Computed values

## hexagonal CrN4V2W in #187, neutral vanadium vacancy (Vac_V), 32-atom cell, from the pure elements
DFT-r2SCAN results
remark: doubtful: the cells may be in different spin or electronic states, so their differences needn't come from the stated change
E_f: 1.93 eV

## orthorhombic ordered In0.375Ga0.625P0.625As0.375 in #25, neutral arsenic vacancy (V_As) (next to 4 In), 32-atom cell, from the pure elements
DFT-r2SCAN results
remark: doubtful
E_f: 2.38 eV

## rhombohedral Ca4Pt3 in #166, neutral calcium vacancy (V_Ca) (5-fold site), 28-atom cell, Pt-rich
DFT-r2SCAN results
E_f: 0.64 eV

## RbBe4As3 in P4/mmm, neutral Be vacancy, 32-atom cell, from the pure elements
DFT (LDA) results
remark: doubtful: it includes the strain energy of another functional's geometry
E_f: 0.96 eV

## LaHfP2 in R-3m, neutral Hf-on-La antisite, 28-atom cell, from the pure elements
DFT-r2SCAN results
E_f: 1.90 eV

## tetragonal IrLaOSb in #129, neutral antisite iridium on the lanthanum sublattice (Ir_La), 32-atom cell, from the pure elements
DFT-PBEsol results
E_f: 6.69 eV

## cubic Br6Fr2ScTl in #225, neutral thallium interstitial (Tl_i), 30-atom cell, from the pure elements
DFT-HSE06 results
remark: doubtful: it includes the strain energy of another functional's geometry
E_f: 2.37 eV

## trigonal ordered Ga1.5Al1.5N2As in #156, neutral gallium vacancy (V_Ga) (next to 4 N), 36-atom cell, from the pure elements
PET-OMat-S (machine-learned potential) results
E_f: 1.20 eV

## tetragonal Al3AsP2 in #115, neutral antisite aluminum on the arsenic sublattice (Al_As), 48-atom cell, from the pure elements
DFT-r2SCAN results
E_f: 3.99 eV

## HfWZn4 in F-43m, neutral W vacancy, 24-atom cell, from the pure elements
LAK results
remark: doubtful: it includes the strain energy of another functional's geometry
E_f: 1.18 eV

## tetragonal Ag3Br4Li in #121, neutral lithium vacancy (V_Li), 32-atom cell, from the pure elements
DFT-PBEsol results
E_f: 3.15 eV

## SrRh2SiGe in I4mm, neutral Ge vacancy, 25-atom cell, from the pure elements
DFT-r2SCAN results
E_f: 2.74 eV

## TiMoAlN in P-3m1, neutral Mo vacancy, 32-atom cell, from the pure elements
DFT-PBEsol results
E_f: 0.50 eV

## tetragonal GaIr4Sc5 in #123, neutral antisite gallium on the iridium sublattice (Ga_Ir) (site 1 of 2), 40-atom cell, from the pure elements
optB88-vdW results
remark: doubtful: it includes the strain energy of another functional's geometry
E_f: 1.08 eV

## rhombohedral CuGaPd2Sc4 in #166, neutral antisite copper on the gallium sublattice (Cu_Ga), 32-atom cell, from the pure elements
DFT-HSE06 results
remark: doubtful: it includes the strain energy of another functional's geometry
E_f: 0.81 eV

## triclinic Ag9Bi2Y in #2, neutral bismuth vacancy (V_Bi), 36-atom cell, from the pure elements
DFT-PBEsol results
E_f: 1.14 eV

## monoclinic Pd4Sc5Si6 in #12, neutral oxygen interstitial (O_i), 30-atom cell, from the pure elements
SevenNet-l3i5 (machine-learned potential) results
E_f: -3.02 eV

## tetragonal AuInPd2 in #123, neutral carbon interstitial (C_i), 32-atom cell, from the pure elements
r2SCAN+SOC results
remark: doubtful: it includes the strain energy of another functional's geometry
E_f: 3.45 eV

## rhombohedral B4InN4P in #160, neutral boron vacancy (V_B) (site 1 of 4), 40-atom cell, from the pure elements
DFT-PBEsol results
E_f: 1.72 eV

## tetragonal Ge2IrLaSi in #107, neutral antisite germanium on the silicon sublattice (Ge_Si), 25-atom cell, from the pure elements
DFT-HSE06 results
remark: doubtful: it includes the strain energy of another functional's geometry
E_f: 0.11 eV

## trigonal MoTa2Ti6 in #147, neutral antisite titanium on the tantalum sublattice (Ti_Ta), 27-atom cell, from the pure elements
DFT-PBEsol results
E_f: -0.18 eV

## cubic Co2ZnZr in #225, neutral antisite cobalt on the zirconium sublattice (Co_Zr), 32-atom cell, from the pure elements
DFT-PBEsol results
E_f: 2.18 eV

## trigonal Ga3Ge2Y3Zn in #157, neutral germanium vacancy (V_Ge), 27-atom cell, from the pure elements
DFT-HSE06 results
remark: doubtful: it includes the strain energy of another functional's geometry
E_f: 1.63 eV

## orthorhombic NbSi6Ti2 in #21, neutral silicon vacancy (V_Si) (14-fold site), 36-atom cell, from the pure elements
DFT-HSE06 results
remark: doubtful: it includes the strain energy of another functional's geometry
E_f: 3.12 eV